Al(CH₃)₂Cl* → Al(CH₃)₂* + Cl* on Al₃Ti(110), Al-terminated, 3.6 CH₃CH(CH₃)O nm⁻² precoverage, slab area 1.4 × 10⁻¹⁴ cm² per cell | optB88-vdW//rev-vdW-DF2 (remark: the same calculation in rev-vdW-DF2 missed its lab check on clean surfaces' barriers; the layer rearranges into a higher form than its reference, and a lower one may exist; an adsorbed state may be short-lived; the saddle has no imaginary mode on a rigid slab) | intrinsic activation energy of the surface step, from the adsorbed reactant: 0.52 eV
glassy In₂O₃, In atom (neighbours O at 2.16, 2.19, 2.21, 2.24 and 2.36 Å; H at 1.94 Å; nearest metal In at 2.96 Å; 1.94 Å from the defect) at interstitial H (charge -1; as H on metal; nearest metals In at 1.9 Å, In at 2.1 Å, In at 2.9 Å, In at 3.3 Å and In at 3.4 Å) | LAK ΔSCF on r2SCAN geometries (remark: not checked against measurements; a learned potential made the glass; usually not the lowest form at this charge; without the cell's charged background, about 0.2 eV higher per unit of positive charge) | In 3d core-level shift (CLS) from the mean In binding energy in the pristine film: -0.02 eV